- HoFe2B2(100) slab (I4/mmm), 3.6 Å thick film: GGA-PBEsol work function 3.1 eV
- Zn2Ga2Al3 (C2/m), (100) surface, 11.4 Å film: r2SCAN+SOC work function 4.3 eV
- Ta$_3$W, (110)-oriented film, ca. 9 Å thick: GGA-PBEsol work function 4.8 eV
- CrB-type VB, (100)-oriented surface, 9.0 Å thick film: r²SCAN work function 4.2 eV
- Ca$_2$LaNi (P4mm), (110)-oriented surface, 5.0 Å thick film: GGA-PBEsol work function 2.8 eV
- InSbTe2, As substituting for Te (5-fold site) in a sheet, 1 in 16: r²SCAN work function 4.0 eV
- TaPtS$_2$Se$_2$, 2D slab: HSE (remark: doubtful) work function 4.6 eV
- AgSnSb (F-43m), (110)-oriented surface, 7.1 Å thick film: GGA-PBEsol work function 4.4 eV
- UReB$_4$ (Cmmm), (010)-oriented surface, 13.9 Å thick film: r²SCAN work function 3.1 eV
- Hf$_2$Ta$_3$Si$_4$ (P2$_1$/c), (100)-oriented surface, 12.8 Å thick film: r²SCAN work function 4.7 eV
- Au$_3$Sb$_2$, (0001)-oriented film, ~8 Å thick, outermost Au replaced by Cu: v2-sregTM work function 4.0 eV
- ZrRhPdAl (I-4m2), (100)-oriented surface, 6.2 Å thick film: GGA-PBEsol work function 4.0 eV
- CoPdNi$_4$ (P3m1), (11-20)-oriented surface, 6.3 Å thick film: HSE (remark: doubtful: the run may have ended in a false, metastable or unconverged electronic or spin state) work function 4.1 eV
- ZrTa$_2$WC$_4$ (I-4m2), (100)-oriented surface, 6.7 Å thick film: r2SCAN+SOC work function 3.3 eV
- Pt4AgZn5 (P4/mmm), (101) surface, 8.4 Å film: GGA-PBEsol work function 4.6 eV
- TiNi$_3$Zn$_2$ (P4/mmm), (110)-oriented surface, 5.8 Å thick film: r²SCAN work function 4.4 eV
- Mg$_2$NiAg (Fm-3m), (110)-oriented surface, 4.5 Å thick film: DFT-LDA work function 3.8 eV
- TaMoN (P4/nmm), (101) surface, 11.4 Å film: MVS work function 4.7 eV
- Ti5Sn, (100) film, about 8 Å thick: r²SCAN work function 4.0 eV
- Ba8La (I4/mmm), (100) surface, 6.3 Å film: HSE work function 2.4 eV
- Ti$_2$Pt$_2$InBi (I-42d), (110)-oriented surface, 6.6 Å thick film: GGA-PBEsol work function 4.3 eV
- HfNbWC3 (P3m1), (11-20) surface, 7.9 Å film: r²SCAN work function 3.7 eV
- CuAsTe$_3$ (Cmc2$_1$), (010)-oriented surface, 9.3 Å thick film: optPBE-vdW (remark: doubtful) work function 4.5 eV
- EuIn$_2$Ir$_4$Ge$_4$ (I-42m), (001)-oriented surface, 8.7 Å thick film: r²SCAN work function 4.9 eV
- ScPt$_3$Al$_2$ (P6$_3$/mmc), (10-10)-oriented surface, 7.4 Å thick film: GAM work function 4.3 eV
- Y$_2$CuGa, (110)-oriented film, ca. 7 Å thick: SOGGA work function 3.6 eV
- PdF$_4$ (Cmce), 2D slab, layer count 3: MS1 work function 9.5 eV
- Ta$_2$InSe$_2$S$_2$ (Imm2), (100)-oriented surface, 8.5 Å thick film: r²SCAN work function 4.1 eV
- Al (Fm-3m), (001)-oriented surface, 6.0 Å thick film: GGA-PBEsol work function 4.4 eV; vs expt.: work function 4.41 eV (fcc, (001) face)
- SrAgCu, (11-20)-oriented film, ca. 11 Å thick: BLYP work function 2.3 eV
- HfVO4, (001) film, about 10 Å thick ({110} on the underlying tetragonal axes), with S for the outermost O: HISS (remark: doubtful: this k-mesh is coarse for a metal) work function 7.3 eV
- ScTe (P6$_3$/mmc), (11-20)-oriented surface, 4.1 Å thick film: r²SCAN work function 3.8 eV